| compound | symmetry | system | method | average volume per atom [A^3/atom] |
|---|---|---|---|---|
| trigonal Ga₂NP | P3m1 | - | PBEsol+D3(BJ) | 16 |
| Cs2CaH2F2 | I4/mmm | at 4 GPa | BEEF-vdW | 21 |
| rhombohedral indium gallium aluminum arsenide (In₂Ga₂Al₃As₇) | R3m | - | PET-MAD-S 1.6 (machine-learned potential) | 24 |
| orthorhombic ordered Zn₀.₅Cd₀.₂₅Hg₀.₂₅S₀.₇₅Se₀.₂₅ | Amm2 | - | MACE-MPA-0 (machine-learned potential) | 24 |
| tetragonal TlGe₂Sb | I-42d | - | SevenNet-l3i5 (machine-learned potential) | 31 |
| YZnPO | R-3m | - | r²SCAN+D3(BJ) | 16 |
| orthorhombic Ti₂TaSn intermetallic | Cmcm | - | HSE06 hybrid DFT | 18 |
| trigonal ordered Mg₀.₅Zn₀.₅CuGa | P-3m1 | - | DFT-LDA | 14 |